DFT results

LDA+U gives BiAsFeAlO6 in R3 (remark: doubtful: it includes the strain energy of another functional's geometry) an energy of mixing from Bi2FeAlO6 and As2FeAlO6 in the R3 structure of 37.13 meV/atom.